Calculated properties

Compound & Space group & Functional & Optical dielectric constant (real part, 633 nm) & Imaginary permittivity ε″ at 633 nm \\
\hline
La2SeS & Pmmn & r2SCAN+rVV10 & -2.4 & 2.1 \\
orthorhombic thulium cobalt germanide TmCoGe$_2$ & Cmcm & r2SCAN meta-GGA & 2.2 & 11 \\
tetragonal lanthanum ruthenium germanide LaRuGe$_3$ & I4mm & r2SCAN meta-GGA & -0.45 & 24 \\
tetragonal intermetallic Ba$_2$Pt$_4$ZnSn$_3$ & P-4m2 & r2SCAN meta-GGA & -5.7 & 15 \\